Co3Ni5 (#123) by PET-OMat-S (machine-learned potential) => bulk modulus B 194 GPa
CsCuF6 (#148) by r²SCAN (remark: doubtful: two programs disagree under PBEsol) => atomic volume 16 A^3/atom